PdYP (space group P63/mmc, hexagonal), in the unit cell of LaPdP / PBEsol+SOC / calculated bandgap: 0.00 eV
CuAl2-type CuIn2, +4.5% [001]/[100] shear strain / hybrid DFT (HSE06) / calculated bandgap: 0.00 eV
CuTa3 (space group P4/mmm, tetragonal) / DFT (LDA) / calculated bandgap: 0.00 eV
GaPdLaCa (space group F-43m, cubic) / HSEsol / calculated bandgap: 0.00 eV
tin sesquioxide (Sn2O3) (space group R-3, rhombohedral), ε_biax = +1.2% in the (0001) plane / DFT (LDA) / calculated bandgap: 2.37 eV
GaAl6P4As3 (space group R3m) / hybrid DFT (HSE06) / calculated bandgap: 2.02 eV
Ta2Nb2CN (space group P3m1), -1% biaxial strain in the (11-20) plane / hybrid DFT (HSE06) / calculated bandgap: 0.00 eV
VTiTa2C4 (space group Pmm2, orthorhombic) / HISS / calculated bandgap: 0.00 eV
Al2Hf3B4 (space group R32, rhombohedral), -1.6% axial strain in the [1-100] direction / BEEF-vdW / calculated bandgap: 0.00 eV
In2Ti3 (space group R-3m, rhombohedral) / DFT (LDA) / calculated bandgap: 0.00 eV
Sn2NiRuNb2 (space group I-42d, tetragonal) / PBEsol+DMFT / calculated bandgap: 0.22 eV
HgCd2Mg2SeTe4 (space group Cm, monoclinic) / hybrid DFT (HSE06) / calculated bandgap: 1.59 eV